First-principles data

* Cu2ZnSiSe4 (I-42m): HSE calculated least direct gap 1.57 eV, calculated band gap with spin-orbit coupling 1.49 eV [expt.: Cu2ZnSiSe4 (wurtz-stannite, Pmn21): smallest direct gap = 2.35 eV (300 K), band gap = 2.2 eV (indirect, E parallel to c, extrapolated to 0 K)]
* Lu4TiN5 (Immm): r²SCAN formation energy -2.0 eV per atom
* Sr2Ga2F10·H2O (Cmce): r²SCAN formation energy -3.1 eV per atom
* Ti3GaC(011) surface (Cmcm): r²SCAN work function 3.8 eV
* Cu2MgGeSe4 (I-4): HSE formation energy -0.6 eV per atom
* CePt2Au3 (P6/mmm): r²SCAN formation energy -0.6 eV per atom
* YCu2O4(001) surface (C2/c): r²SCAN surface energy 1.7 J/m²
* In2AlN3 (Cmc21): r²SCANh volume 13 Å³ per atom
* Mg5Al7O16 (P2/m), (001) surface: r²SCAN (remark: on the AlO2 side of (001), nearest to O) barrier to splitting adsorbed CH4 in r2SCAN 0.54 eV, barrier to splitting gaseous CH4 in r2SCAN 0.442 eV, transition-state energy for splitting CH4 in r2SCAN 0.44 eV
* ScGa7N8 (Cm): HSE volume 12 Å³ per atom
* LaScSe3 (Pnma): HSE net magnetic moment 0.0 μB per atom
* Cu2ZnIn2S5 (Cm), neutral vacancy on the Cu sublattice: r²SCAN+rVV10 change of the net moment by a vacancy 0.11 μB
* Pt8Cd(301) surface (I4/mmm): the study of adsorption in BEEF-vdW (on RPBE's structures) spread of the adsorption energy of H over BEEF-vdW's ensemble 0.09 eV, spread of the adsorption energy of S over BEEF-vdW's ensemble 0.28 eV, spread of the adsorption energy of H less that of S over BEEF-vdW's ensemble 0.22 eV
* NbO(AsO4) (P4/n): G0W0 with spin-orbit coupling calculated band gap 5.5 eV
* Y2IrGe2(20-1) surface (C2/m): r²SCAN work function 2.8 eV
* Ag2CdGeTe3Se (Cm): r²SCAN+rVV10 net magnetic moment 0.0 μB per atom
* Y2HfCu4Ge4 (Imm2): r²SCAN calculated band gap 0.0 eV
* Ta3P(210) surface (P4_2/n): r²SCAN surface energy 2.6 J/m²
* CaLu7Bi8O32 (P1): B3LYP (remark: the magnetic order is undecided) largest atomic moment 0.49 μB, magnetisation 0.02 T
* CoBe3 (Fm-3m): r²SCAN volume 8 Å³ per atom
* beta-Al2TiO5 (Cmcm): r²SCAN+rVV10 formation energy -3.3 eV per atom [expt.: formation enthalpy = -2625.5 kJ/mol (298 K)]
* LiPdAu2O4 (P2/m), spin polarisation off: r²SCAN formation energy -0.6 eV per atom
* HfMoO4 (P21/c): r²SCAN+rVV10 density 8.02 g/cm³, energy above competing phases 42 meV/atom, cohesive energy 6.98 eV/atom, states at Fermi level 0.10 per eV per atom
* AgCuZnSnTe4 (I-4): the study of doping limits (r²SCAN+rVV10, against HSE06's band edges) n-type doping limit below the conduction-band bottom 0.27 eV, p-type doping limit above the valence-band top -0.07 eV